Calculated properties

crystal, space group, system, method, result
Al₂Se₃(010) surface, Cc, 6.7 Å thick layer, DFT-PBEsol, ionization energy 5.80 eV
Ga₂Zn₃O₆, R3m, -, mBJ, computed widest gap near the Fermi level 2.589 eV; computed gap between filled and empty levels 2.589 eV